Computed values

formula & symmetry & method & result \\
\hline
hexagonal LiLa$_3$GeS$_7$ & No. 173 & r2SCAN shifted to the HSE06 gap & lowest photon energy with direct absorption coefficient α$_{dir}$ ≥ 1 μm⁻¹ 3.31 eV; calculated onset–gap separation (E$_{onset}$ − E$_{gap}$) 0.47 eV; lowest photon energy with direct absorption coefficient α$_{dir}$ ≥ 10 μm⁻¹ 3.52 eV; direct optical absorption coefficient α at λ = 589 nm 0.00 per μm; ideal solar cell efficiency η (thickness L = 0.5 μm, direct absorption) 2.4 % \\
orthorhombic NiUSe$_3$ & No. 62 & r²SCAN & density of states at the Fermi energy including spin-orbit interaction 0.14 per eV per atom \\